Simulation summary

| Crystal | Symmetry | System | experiment | Theory | Remark | Result |
|---|---|---|---|---|---|---|
| α-molybdic anhydride | Pnma | two-dimensional crystal, 2 layers | MoO3 (Pnma): electron affinity = 6.4 eV | HSE06@PBE | - | electron affinity χ 6.3 eV |
| TiNb2TaAl8 | Cm | - | - | DFT-PBEsol | - | formation energy -0.3 eV/atom |
| C3 Ge1 Si4 | P-43m | neutral vacant Si site, 32-atom cell | - | revPBE | - | electronic DOS in a window of about ±0.4 eV centered on the Fermi energy 0.115 states/eV per atom |
| Al4 Ni1 Ru3 | Im-3m | Pt substitutional on Ni, 1 in 4 | - | DFT-r2SCAN | doubtful | electronic DOS in a window of about ±0.4 eV centered on the Fermi energy 0.469 states/eV per atom |
| Al2 Co1 Ru1 | Fm-3m | neutral Al antisite on the Ru site, 32-atom cell, from the pure elements | - | PET-OMat-S (machine-learned potential) | - | ΔEf 1.1 eV |
| Hg1 Mg2 | Pnma | - | - | DFT (LDA) | - | electronic DOS in a window of about ±0.4 eV centered on the Fermi energy 0.317 states/eV per atom |
| titanium monosilicide (TiSi) | - | slab cut parallel to the (010) plane, about 13 Å thick | - | LDA (VWN) | - | electronic DOS in a window of about ±0.2 eV centered on the Fermi energy 0.689 states/eV per atom |
| Os1 P8 Ru3 | C2/m | - | - | PET-OMat-S (machine-learned potential) | - | G_VRH 133.8 GPa; modulus of elasticity (Hill average) 326.1 GPa; highest Gamma-point phonon wavenumber of the calculated cell 528.2 cm^-1; E_mix (ref. RuP2 and OsP2, both Pnnm) -1.052 meV per atom; VRH Poisson's ratio 0.218; polycrystalline longitudinal sound velocity 7.317 km s⁻¹ |
| Br2 Co1 Cr1 S2 | Pmm2 | two-dimensional crystal, 1 layer | - | DFT (LDA) | doubtful | E_vac − EF 5.9 eV |
| Ge1 Si3 | P-4m2 | - | - | DFT-PBEsol | - | highest Gamma-point phonon wavenumber of the calculated cell 485.7 cm^-1 |
| Co1 Fe2 Ni2(110) surface | I4/mmm | 5.2 Å film | - | MACE-MPA-0 (machine-learned potential) | - | surface energy σ 2.4 J/m^2 |
| C2 Ni1 Y1 | Amm2 | Pd substitutional on Ni, 1 in 8 | - | DFT-r2SCAN | - | length of lattice vector a 3.602 Å; cell length b 4.521 Å; lattice parameter c 6.058 Å; average distance from the dopant site to its 4 nearest neighbors 2.076 Å; ΔV/V (per-atom volumes) 1.746 % |